Calculated properties

crystal & case & method & remark & result \\
\hline
cyclo[CCCHCHCH](ads) on Ir(100) & - & rev-vdW-DF2 & this method missed its lab check & E_f (vs. CH4(g), H2(g)) 4.65 eV \\
Ga on Al's site near the interface of amorphous Al2O3 on amorphous In3GaZn2O8 & 1.2 Å into the amorphous Al2O3 from interface 2, at a site bonded to 4 O, Fermi level at the VBM of amorphous In3GaZn2O8, against α-Ga and fcc Al & HISS & one site in one model; a hybrid's energy for a metal is a doubtful reference; not checked against measurements & E_f (q = 0) 3.00 eV \\